α-quartz SiO2 (P3221), B on Si's site next to N on O's site, charge +1, spin 1/2, about C1 symmetry, nucleus: O with 1 B at 1.33 Å and 1 Si at 1.64 Å, 2.44 Å from the atom with the most spin / DD-PBE0 on HSE06 geometries / isotropic ¹⁷O hyperfine coupling a: -4.91 MHz / axial ¹⁷O hyperfine coupling b (A∥ = a + 2b): -3.85 MHz / quadrupole coupling eQVzz/h of ¹⁷O: -5.84 MHz / net spin on the atom (in its Voronoi cell): 0.019 electrons
wurtzite zinc monoxide, point defect V_O, charge +1, spin 1/2, about C3v symmetry, nucleus: O with 4 Zn at 1.97 Å, 4.9 Å from the atom with the most spin, mean of 6 alike / PBEsol on HSE06 geometries (remark: this charge is never the stable one) / isotropic ¹⁷O hyperfine coupling a: -2.17 MHz / axial ¹⁷O hyperfine coupling b (A∥ = a + 2b): -0.31 MHz / quadrupole coupling eQVzz/h of ¹⁷O: 0.03 MHz / net spin on the atom (in its Voronoi cell): 0.003 electrons
monoclinic hafnium(IV) oxide (P2₁/c), point defect Ni_Hf, charge -1, spin 1/2, about C1 symmetry, nucleus: O with 2 Hf at 2.01 to 2.08 Å and 1 Ni at 2.14 Å, 2.14 Å from the atom with the most spin / HSE06 hybrid DFT (remark: the ground state is unsure) / isotropic ¹⁷O hyperfine coupling a: -55.9 MHz / axial ¹⁷O hyperfine coupling b (A∥ = a + 2b): -11.9 MHz / quadrupole coupling eQVzz/h of ¹⁷O: -2.30 MHz / field-gradient asymmetry η: 0.40 / net spin on the atom (in its Voronoi cell): 0.068 electrons / net s spin on the atom (in its PAW sphere): 0.007 electrons
monoclinic hafnium zirconate (HfZrO₄) (Pc), point defect Ge_Hf, polar orthorhombic phase, Hf and Zr in alternate (001) planes, charge -1, spin 1/2, about C1 symmetry, nucleus: O with 1 Ge at 1.85 Å and 2 Zr at 2.06 to 2.21 Å, 1.85 Å from the atom with the most spin / DD-PBE0 on HSE06 geometries (remark: this charge is never the stable one) / isotropic ¹⁷O hyperfine coupling a: -25.2 MHz / axial ¹⁷O hyperfine coupling b (A∥ = a + 2b): -7.57 MHz / quadrupole coupling eQVzz/h of ¹⁷O: -4.28 MHz / net spin on the atom (in its Voronoi cell): 0.045 electrons